Relaxed structures from a DFT study of Hg on Zn's site at the threading screw (c-type) dislocation in ZnO (P63mc)

They can include metastable forms and reference structures, such as a clean host or a free molecule. Learned potentials proposed many of the starting structures, and made any amorphous part.

The defect in the dipole's cell (HgO336Zn335, charge +2), relaxed in r2SCAN:
672
Lattice="17.7143 -19.567 2.6031 20.9673 19.567 -2.603 0 0 10.4225" pbc="T T T"
O 27.65 12.123 -1.495
O 18.031 12.132 -1.357
O 24.445 12.137 -1.294
O 16.402 14.931 -1.288
O 21.228 12.138 -1.246
O 19.598 14.973 -1.105
O 22.832 14.957 -1.082
Zn 14.754 10.241 -1.037
Zn 16.394 7.482 -0.85
Zn 27.702 10.247 -0.92
Zn 26.077 7.455 -0.789
Zn 18.002 10.245 -0.774
Zn 16.366 13.003 -0.805
O 21.191 17.765 -0.797
Zn 19.607 7.443 -0.671
Zn 22.842 7.456 -0.65
Zn 21.228 10.251 -0.668
Zn 24.465 10.255 -0.718
Zn 26.094 13.046 -0.705
Zn 17.984 4.654 -0.589
Zn 24.455 4.667 -0.558
Zn 22.85 13.048 -0.581
Zn 19.609 13.055 -0.611
Zn 21.218 4.661 -0.493
Zn 17.964 15.841 -0.458
Zn 21.225 15.836 -0.366
Zn 19.605 1.882 -0.249
Zn 22.828 1.883 -0.238
O 35.663 1.88 -0.225
O 5.138 4.658 -0.109
Zn 24.369 -0.889 0.13
Zn 1.895 0.9 0.115
Zn 5.126 0.891 0.099
O 8.31 4.783 0.085
Zn 14.578 -0.887 0.167
Zn 27.48 -0.796 0.202
Zn 8.32 0.847 0.185
Zn 37.344 0.894 0.181
O 32.406 1.88 0.209
O 9.771 2.133 0.167
O 34.091 4.674 0.237
O 28.971 -2.099 0.345
Zn 34.122 0.848 0.362
O 9.999 7.473 0.427
Zn 16.333 -3.664 0.505
Zn 6.739 3.667 0.5
Zn 26.007 -3.672 0.604
O 11.651 4.655 0.601
O 11.601 10.281 0.596
Zn 30.694 -1.465 0.718
Zn 11.54 1.543 0.745
O 30.837 4.636 0.705
O 30.907 -4.631 0.81
Zn 13.121 -3.586 0.844
O 13.217 7.476 0.795
Zn 9.833 3.925 0.924
Zn 8.288 6.582 0.861
O 29.25 7.444 0.906
O 14.813 10.276 0.944
Zn 27.587 -6.582 1.001
Zn 32.571 3.76 1
O 8.276 -4.614 1.082
Zn 29.1 -3.921 1.123
O 29.227 1.823 1.088
O 13.446 1.998 1.069
O 14.835 4.701 1.133
O 16.428 7.472 1.128
O 27.635 10.242 1.059
Zn 11.564 -6.496 1.233
O 9.954 -1.712 1.197
O 27.619 4.647 1.167
Zn 11.541 6.527 1.223
O 26.025 7.448 1.189
O 18.024 10.278 1.203
O 16.409 13.091 1.171
O 32.448 -1.865 1.332
Zn 31.012 1.251 1.302
Zn 30.924 6.518 1.346
O 19.613 7.44 1.307
O 22.821 7.45 1.329
O 21.22 10.275 1.31
O 24.428 10.276 1.261
O 26.038 13.091 1.277
Zn 9.954 -9.319 1.375
Zn 30.848 -6.538 1.395
O 5.096 -4.614 1.406
O 17.992 4.612 1.391
O 24.422 4.633 1.424
Zn 13.137 9.336 1.408
O 19.617 13.107 1.367
O 22.824 13.092 1.397
Zn 9.97 -3.688 1.499
O 21.209 4.62 1.487
Zn 29.307 9.322 1.531
O 17.997 15.927 1.52
Zn 8.351 -6.508 1.607
O 6.707 -1.81 1.577
O 26.045 1.853 1.625
Zn 29.3 3.762 1.577
Zn 14.745 12.114 1.605
O 21.213 15.899 1.611
O 16.351 1.77 1.651
O 19.587 1.806 1.732
O 22.829 1.812 1.743
Zn 13.149 3.827 1.65
Zn 14.755 6.585 1.658
Zn 27.688 6.55 1.705
Zn 16.372 9.34 1.723
Zn 27.667 12.085 1.744
Zn 32.423 -3.792 1.783
O 3.485 -1.808 1.752
O 35.604 -1.768 1.8
Zn 26.062 9.323 1.799
Zn 17.973 6.515 1.902
Zn 24.446 6.537 1.944
Zn 19.603 9.315 1.9
Zn 22.834 9.329 1.928
Zn 17.993 12.119 1.873
Zn 24.455 12.127 1.939
Zn 16.371 14.893 1.9
Zn 6.76 -3.74 2.002
Zn 16.332 3.72 1.986
Zn 26.062 3.779 2.044
Zn 21.212 6.524 2.002
Zn 21.218 12.123 1.986
O 17.911 -0.995 2.068
O 21.177 -0.979 2.063
O 24.414 -0.977 2.111
O 27.486 -0.849 2.149
O 1.879 0.976 2.096
O 5.14 0.983 2.087
Zn 19.595 14.919 2.13
Zn 22.838 14.912 2.149
Zn 3.509 -3.734 2.183
O 14.55 -1.051 2.201
O 8.364 1.015 2.186
O 37.3 0.98 2.162
Zn 19.578 3.732 2.166
Zn 22.822 3.738 2.178
Zn 8.261 -0.922 2.27
Zn 11.057 -0.636 2.251
Zn 14.628 0.956 2.273
Zn 27.689 1.058 2.255
O 19.602 -14.912 2.446
O 19.573 -3.756 2.356
O 22.831 -3.752 2.393
Zn 5.124 -0.957 2.444
Zn 17.954 0.944 2.44
O 34.012 1.002 2.355
Zn 21.212 17.696 2.424
O 16.317 -3.758 2.483
Zn 1.877 -0.953 2.508
Zn 33.9 -0.982 2.467
Zn 37.283 -0.959 2.533
Zn 21.199 0.951 2.473
Zn 24.451 0.965 2.45
O 6.761 3.759 2.49
O 16.346 -14.912 2.554
O 17.978 -12.129 2.633
O 21.222 -12.116 2.602
O 19.596 -9.325 2.635
O 17.967 -6.533 2.599
O 21.209 -6.528 2.555
O 26.1 -3.717 2.596
O 24.437 -12.066 2.726
O 16.359 -9.34 2.748
O 22.831 -9.299 2.678
O 24.467 -6.518 2.678
O 11.55 1.123 2.689
O 14.739 -12.111 2.818
O 14.724 -6.577 2.802
O 13.073 -3.801 2.831
Zn 16.277 -1.81 2.834
Zn 19.542 -1.833 2.786
Zn 22.778 -1.829 2.818
O 30.99 -0.16 2.771
Zn 3.517 1.828 2.814
O 8.356 6.577 2.836
O 26.086 -9.305 2.883
Zn 6.73 1.828 2.912
O 9.957 3.855 2.875
Zn 18.003 -15.879 3.032
Zn 21.227 -15.886 2.999
O 13.107 -9.326 3.012
O 27.697 -6.5 2.98
Zn 25.987 -1.784 2.977
Zn 35.734 1.806 2.988
O 32.474 3.768 2.982
O 11.488 -12.125 3.136
Zn 17.964 -4.625 3.107
Zn 21.188 -4.627 3.06
O 29.345 -3.792 3.098
Zn 5.116 4.638 3.111
Zn 14.792 -15.887 3.224
Zn 19.614 -13.079 3.187
Zn 22.826 -13.079 3.232
Zn 19.595 -7.443 3.222
O 11.49 -6.513 3.213
Zn 24.42 -4.616 3.166
Zn 9.826 1.924 3.214
O 11.604 6.506 3.205
Zn 16.393 -13.073 3.296
Zn 18.002 -10.269 3.298
Zn 21.212 -10.258 3.265
Zn 16.393 -7.458 3.34
Zn 22.809 -7.423 3.264
Zn 14.769 -4.675 3.302
Hg 29.263 -1.608 3.311
O 30.856 6.486 3.329
Zn 24.411 -10.222 3.395
O 9.888 -9.318 3.354
O 30.938 -6.482 3.379
Zn 13.186 -1.938 3.394
O 30.816 1.194 3.425
Zn 8.263 4.688 3.39
Zn 34.184 4.676 3.45
O 13.207 9.306 3.387
Zn 14.782 -10.246 3.484
Zn 26.019 -7.437 3.474
Zn 27.586 -4.625 3.534
O 9.763 -3.839 3.468
Zn 32.708 1.914 3.491
O 29.25 9.298 3.512
Zn 13.183 -13.035 3.555
Zn 13.167 -7.449 3.636
O 8.251 -6.55 3.587
O 13.146 3.589 3.618
O 29.22 3.707 3.574
O 14.792 6.465 3.632
Zn 9.929 7.455 3.645
O 14.823 12.119 3.58
Zn 27.645 -10.236 3.662
O 27.637 6.503 3.686
O 16.415 9.292 3.7
O 27.633 12.101 3.723
Zn 11.56 -10.255 3.792
Zn 29.243 -7.428 3.805
Zn 11.542 -4.623 3.804
O 32.519 -3.596 3.779
O 26.033 9.304 3.777
Zn 11.539 10.264 3.83
O 18.035 12.113 3.848
Zn 11.481 4.645 3.855
Zn 30.941 4.633 3.932
O 18.008 6.464 3.88
O 24.439 6.467 3.923
O 19.629 9.29 3.877
O 22.837 9.301 3.907
O 24.444 12.137 3.917
O 16.445 14.938 3.874
Zn 9.952 -7.453 4.003
O 6.677 -3.647 3.991
O 11.341 -1.378 3.96
O 16.377 3.645 3.964
O 26.057 3.629 4.028
O 21.227 6.476 3.979
Zn 13.125 7.442 4.044
O 21.233 12.127 3.965
Zn 30.853 -4.665 4.058
O 19.601 3.672 4.144
Zn 29.313 7.445 4.133
O 19.62 14.952 4.11
O 22.845 14.954 4.129
O 3.463 -3.671 4.162
O 8.176 -0.789 4.25
O 22.829 3.666 4.156
Zn 14.754 10.233 4.181
Zn 9.553 -2.143 4.338
O 27.647 0.739 4.3
O 14.619 0.837 4.272
Zn 12.781 1.728 4.334
Zn 14.693 4.61 4.325
Zn 27.691 10.228 4.301
Zn 8.273 -4.762 4.366
O 5.057 -0.875 4.423
O 17.945 0.887 4.416
O 24.446 0.867 4.433
Zn 29.102 1.966 4.358
Zn 27.669 4.695 4.397
Zn 16.355 7.427 4.357
Zn 26.063 7.457 4.426
Zn 17.99 10.225 4.432
Zn 16.382 13.018 4.389
O 21.228 17.76 4.407
O 1.848 -0.885 4.487
O 37.296 -0.871 4.513
O 34.017 -0.83 4.477
O 21.206 0.889 4.452
Zn 19.593 7.43 4.537
Zn 21.223 10.24 4.543
Zn 24.457 10.256 4.494
Zn 26.089 13.054 4.508
Zn 5.106 -4.652 4.632
Zn 17.943 4.634 4.624
Zn 22.837 7.444 4.561
Zn 19.611 13.036 4.601
Zn 22.848 13.046 4.631
Zn 21.206 4.648 4.716
Zn 24.457 4.641 4.656
O 16.349 -1.879 4.822
O 19.599 -1.877 4.766
O 22.875 -1.879 4.798
O 3.523 1.876 4.795
Zn 16.246 1.852 4.78
Zn 17.99 15.826 4.752
Zn 21.238 15.833 4.84
Zn 32.557 -2.031 4.868
Zn 6.679 -1.869 4.901
Zn 26.082 1.833 4.873
O 6.822 1.865 4.896
O 17.975 -15.818 5.012
O 21.227 -15.816 4.979
O 21.227 -4.648 5.04
Zn 3.475 -1.877 4.989
O 26.22 -1.859 4.964
Zn 35.678 -1.86 4.964
Zn 19.56 1.87 4.951
Zn 22.824 1.867 4.969
O 35.652 1.872 4.974
O 17.965 -4.651 5.087
O 24.51 -4.636 5.15
O 10.15 1.885 5.145
O 5.161 4.646 5.094
O 14.727 -15.829 5.202
O 19.606 -13.036 5.165
O 22.847 -13.022 5.213
O 21.225 -10.231 5.244
O 19.599 -7.442 5.201
O 22.854 -7.422 5.243
O 16.354 -13.039 5.276
O 17.988 -10.257 5.276
O 16.379 -7.488 5.317
O 14.786 -4.775 5.281
Zn 17.975 -0.892 5.289
Zn 21.219 -0.903 5.289
Zn 24.488 -0.899 5.331
Zn 1.901 0.905 5.326
Zn 5.16 0.895 5.314
O 24.466 -10.206 5.371
O 13.322 -2.127 5.367
Zn 14.777 -0.847 5.385
Zn 8.499 0.886 5.391
Zn 37.338 0.9 5.398
O 32.497 2.018 5.448
O 8.416 4.656 5.36
O 34.117 4.72 5.429
Zn 17.992 -17.738 5.453
O 13.121 -13.018 5.532
O 14.733 -10.239 5.463
O 26.113 -7.415 5.45
O 27.809 -4.585 5.502
Zn 27.867 -0.955 5.548
O 27.71 -10.232 5.639
O 13.098 -7.461 5.619
Zn 19.595 -3.679 5.587
Zn 22.835 -3.686 5.618
Zn 34.114 0.853 5.601
O 10.011 7.452 5.624
Zn 19.616 -14.936 5.678
Zn 16.36 -3.664 5.695
O 29.78 -1.666 5.74
Zn 6.755 3.663 5.73
Zn 16.4 -14.935 5.786
Zn 21.216 -12.113 5.833
O 11.496 -10.265 5.773
O 29.343 -7.431 5.783
Zn 17.993 -6.48 5.825
Zn 21.209 -6.479 5.788
O 11.441 -4.647 5.801
Zn 26.075 -3.67 5.817
O 11.639 4.649 5.827
O 11.601 10.254 5.808
Zn 18.008 -12.131 5.867
Zn 19.606 -9.298 5.867
Zn 22.815 -9.281 5.914
Zn 24.44 -6.473 5.911
Zn 11.55 -1.536 5.949
O 30.825 4.624 5.928
Zn 14.799 -12.107 6.049
Zn 24.409 -12.085 5.971
Zn 16.406 -9.33 5.985
O 9.876 -7.466 5.985
O 31.009 -4.63 6.026
O 13.206 7.449 6.019
Zn 26.045 -9.288 6.109
Zn 14.81 -6.575 6.055
Zn 13.261 -3.92 6.121
Zn 9.966 3.588 6.066
Zn 8.339 6.494 6.054
O 29.244 7.458 6.115
Zn 13.167 -9.322 6.243
Zn 27.672 -6.465 6.188
O 14.812 10.256 6.157
O 8.257 -4.695 6.341
Zn 29.344 -3.593 6.273
O 9.643 -1.994 6.281
O 29.047 1.957 6.327
Zn 32.623 3.868 6.277
O 14.814 4.617 6.297
O 16.412 7.441 6.333
O 27.651 10.282 6.28
Zn 11.568 -12.126 6.371
Zn 11.553 -6.521 6.416
Zn 30.914 1.644 6.356
O 13.137 1.718 6.402
O 27.582 4.696 6.376
O 26.019 7.476 6.404
O 18.032 10.238 6.408
O 16.451 13.016 6.364
Zn 11.527 6.495 6.46
Zn 30.917 6.531 6.549
O 19.619 7.43 6.516
O 22.828 7.447 6.54
O 21.229 10.268 6.521
O 24.434 10.287 6.472
O 26.057 13.107 6.488
Zn 9.955 -9.329 6.585
Zn 30.86 -6.517 6.636
O 5.098 -4.606 6.612
O 17.992 4.616 6.607
O 24.431 4.619 6.634
Zn 13.14 9.313 6.618
O 19.631 13.088 6.58
O 22.838 13.093 6.609
Zn 13.12 3.693 6.713
O 21.217 4.617 6.696
Zn 29.313 9.337 6.745
O 18.022 15.906 6.739
O 32.571 -1.781 6.775
O 16.379 1.813 6.777
Zn 14.743 6.508 6.831
Zn 14.753 12.105 6.796
O 21.238 15.895 6.819
Zn 8.339 -6.581 6.856
Zn 9.945 -3.822 6.856
O 6.739 -1.766 6.873
O 19.594 1.811 6.933
O 26.061 1.778 6.859
Zn 29.246 3.864 6.88
Zn 27.675 6.588 6.936
Zn 16.368 9.311 6.923
Zn 32.483 -3.801 7.038
O 3.502 -1.803 6.971
O 35.723 -1.797 6.954
O 22.834 1.806 6.951
Zn 26.074 9.353 7.012
Zn 17.973 6.519 7.109
Zn 24.454 6.528 7.149
Zn 19.617 9.301 7.111
Zn 22.847 9.326 7.137
Zn 18.024 12.069 7.087
Zn 24.476 12.139 7.149
Zn 6.761 -3.717 7.202
Zn 16.332 3.74 7.207
Zn 26.067 3.731 7.231
Zn 21.22 6.52 7.211
Zn 21.238 12.115 7.197
Zn 16.459 14.782 7.161
O 17.949 -0.983 7.277
O 21.206 -0.979 7.27
O 24.459 -0.992 7.307
Zn 30.915 -0.889 7.32
O 1.895 0.981 7.308
O 5.169 0.996 7.298
Zn 19.63 14.901 7.335
O 17.964 -17.686 7.435
Zn 3.516 -3.73 7.4
O 14.73 -1.012 7.386
O 37.311 0.983 7.381
O 8.532 1.052 7.425
Zn 19.582 3.734 7.369
Zn 22.827 3.733 7.388
Zn 22.866 14.914 7.36
O 27.761 -1.084 7.546
Zn 8.467 -0.956 7.494
Zn 12.026 0.648 7.456
Zn 14.825 0.926 7.472
Zn 27.676 0.914 7.502
O 19.588 -3.753 7.567
O 22.839 -3.763 7.597
Zn 17.963 0.957 7.635
O 34.058 1.017 7.576
Zn 21.26 17.685 7.645
O 19.61 -14.915 7.657
O 16.336 -3.757 7.686
Zn 1.899 -0.948 7.724
Zn 5.139 -0.943 7.67
Zn 34.164 -0.933 7.704
Zn 24.436 0.948 7.676
Zn 21.198 0.951 7.679
O 6.773 3.757 7.709
O 16.351 -14.913 7.765
O 17.983 -12.131 7.845
O 21.232 -12.127 7.813
O 19.6 -9.332 7.846
O 17.974 -6.538 7.806
O 21.214 -6.537 7.765
O 26.078 -3.788 7.789
Zn 37.346 -0.956 7.756
O 24.472 -12.122 7.945
O 22.839 -9.326 7.89
O 24.457 -6.542 7.887
O 11.543 -1.115 7.89
O 14.751 -12.095 8.027
O 16.366 -9.337 7.962
O 14.744 -6.569 8.031
Zn 19.573 -1.829 7.999
Zn 22.804 -1.839 8.018
Zn 3.538 1.835 8.018
O 8.366 6.577 8.029
O 26.081 -9.342 8.084
O 13.137 -3.851 8.073
Zn 26.006 -1.853 8.126
Zn 16.362 -1.826 8.108
Zn 6.807 1.81 8.06
O 10.015 3.803 8.054
Zn 18.008 -15.877 8.245
Zn 21.239 -15.885 8.208
O 13.109 -9.32 8.222
O 27.688 -6.58 8.16
O 29.3 -3.845 8.247
O 30.83 0.997 8.157
Zn 35.751 1.837 8.213
O 32.482 3.719 8.236
Zn 17.984 -4.631 8.308
Zn 21.197 -4.634 8.271
Zn 5.127 4.625 8.334
Zn 14.79 -15.887 8.421
Zn 19.619 -13.083 8.4
Zn 22.834 -13.093 8.446
O 11.491 -12.117 8.353
Zn 19.6 -7.45 8.434
O 11.49 -6.497 8.399
Zn 24.405 -4.645 8.397
Zn 13.266 -1.919 8.41
O 11.601 6.514 8.44
Zn 16.395 -13.073 8.507
Zn 18.007 -10.273 8.514
Zn 21.214 -10.27 8.477
Zn 22.806 -7.449 8.475
Zn 8.32 4.675 8.527
O 30.856 6.477 8.528
Zn 24.42 -10.268 8.599
O 9.891 -9.295 8.566
Zn 16.41 -7.462 8.567
O 30.922 -6.508 8.611
Zn 14.833 -4.68 8.588
Zn 32.566 1.787 8.634
Zn 9.899 1.939 8.614
O 13.206 9.319 8.598
Zn 14.786 -10.235 8.701
Zn 26.008 -7.474 8.67
Zn 27.58 -4.707 8.678
O 13.324 3.842 8.683
Zn 34.185 4.65 8.685
O 29.254 9.295 8.723
Zn 13.199 -13.004 8.777
Zn 13.167 -7.441 8.837
O 8.304 -6.457 8.831
O 9.949 -3.581 8.825
Zn 29.053 -2.008 8.773
O 29.248 3.649 8.842
O 14.841 6.553 8.811
O 14.817 12.125 8.779
Zn 27.642 -10.262 8.869
O 27.651 6.484 8.911
Zn 9.923 7.445 8.866
O 16.429 9.331 8.903
Zn 11.56 -10.243 9.007
Zn 29.235 -7.455 9.024
O 32.623 -3.863 8.981
Zn 11.546 4.624 9.026
O 26.044 9.308 8.989
Zn 11.529 10.242 9.039
Zn 11.613 -4.637 9.055
Zn 30.951 4.625 9.144
O 18.022 6.481 9.091
O 24.44 6.487 9.128
O 19.634 9.301 9.091
O 22.838 9.311 9.116
Zn 9.97 -7.434 9.235
Zn 30.824 -4.653 9.241
O 6.717 -3.641 9.18
O 30.953 -1.452 9.183
O 11.743 1.376 9.172
O 16.411 3.65 9.197
O 26.042 3.672 9.211
O 21.234 6.485 9.19
Zn 13.14 7.451 9.235
O 19.623 3.676 9.349
Zn 29.322 7.441 9.349
O 3.495 -3.672 9.378
Zn 29.381 1.783 9.445
O 22.835 3.676 9.367
Zn 8.405 -4.603 9.532
O 8.479 -0.836 9.493
O 14.905 0.79 9.453
O 27.653 0.843 9.492
Zn 13.531 2.143 9.547
Zn 6.744 -7.424 9.554
Zn 10.327 -1.722 9.55
O 5.151 -0.887 9.647
O 18.023 0.876 9.614
Zn 27.695 4.655 9.61
Zn 14.816 4.762 9.581
Zn 32.741 -2.101 9.719
O 1.893 -0.894 9.704
O 37.341 -0.887 9.737
O 34.181 -0.837 9.693
O 21.225 0.888 9.658
O 24.448 0.88 9.654
Zn 5.156 -4.633 9.845
Zn 6.853 -1.85 10.002
O 19.544 -1.88 9.98
O 22.789 -1.889 9.997
O 3.504 1.879 10
O 6.747 1.881 10.05
O 16.254 -1.867 10.092
O 25.99 -1.914 10.097
Zn 16.405 1.871 10.101
Zn 26.072 1.907 10.061
O 17.979 -15.812 10.224
O 21.232 -15.81 10.187
Zn 3.542 -1.873 10.192
Zn 35.757 -1.905 10.246
O 21.188 -4.654 10.25
O 17.925 -4.649 10.291
O 12.924 -1.886 10.341
O 14.733 -15.813 10.401
O 19.597 -13.031 10.377
O 22.838 -13.036 10.425
O 19.573 -7.441 10.413
O 24.442 -4.661 10.376
O 16.35 -13.031 10.486
O 17.967 -10.242 10.491
O 21.208 -10.237 10.455
O 16.332 -7.448 10.542
O 22.821 -7.439 10.453
Zn 17.916 -0.893 10.507
Zn 21.16 -0.899 10.504
O 24.439 -10.235 10.575
O 14.67 -4.655 10.557
Zn 18.007 -17.731 10.661
O 14.722 -10.238 10.678
O 26.045 -7.486 10.65
O 27.614 -4.761 10.662
O 13.117 -13.039 10.752
O 13.079 -7.454 10.816
Zn 19.562 -3.682 10.798
Zn 22.79 -3.685 10.834
Zn 19.622 -14.932 10.889
O 27.696 -10.245 10.851
Zn 16.404 -14.926 10.996
Zn 21.214 -12.118 11.046
O 11.493 -10.264 10.985
O 29.307 -7.449 11.008
Zn 17.971 -6.475 11.044
Zn 21.187 -6.483 10.999
O 11.447 -4.648 11.028
Zn 18.002 -12.119 11.078
Zn 19.594 -9.297 11.08
Zn 22.802 -9.295 11.122
Zn 24.408 -6.494 11.118
Zn 24.41 -12.113 11.17
Zn 16.384 -9.302 11.195
O 9.886 -7.452 11.211
Zn 14.792 -12.107 11.264
Zn 26.014 -9.339 11.324
Zn 14.751 -6.493 11.25
Zn 13.161 -9.307 11.455
Zn 11.564 -12.127 11.578
O 17.965 -17.686 12.642
